Simulation summary

With r2SCAN, we obtain for the Ca–vacancy complex (Ca_Hf–V_O) in baddeleyite-type HfO2 (O site (3 × Hf, 2.04–2.14 Å), q = 0) (remark: such values missed their lab check, which had only other elements; the frozen core may make Hf's shifts 10 to 20% too large) an initial-state Hf 4f binding-energy shift from the perfect crystal (one atom 2.8 Å from the defect's centre) of -0.03 eV, an initial-state Hf 4f binding-energy shift from the perfect crystal (one atom 3.2 Å from the defect's centre) of 0.25 eV and an initial-state Hf 4f binding-energy shift from the perfect crystal (one atom 3.7 Å from the defect's centre) of -0.16 eV.

With r2SCAN, we obtain for B on Si's site next to Y on Hf's site in HfSiO4 (I41/amd) (charge 0) (remark: such values missed their lab check, which had only other elements) an initial-state Hf 4f binding-energy shift from the perfect crystal (one atom 3.9 Å from the defect's centre) of -0.25 eV and an initial-state Hf 4f binding-energy shift from the perfect crystal (one atom 5.2 Å from the defect's centre) of 0.45 eV.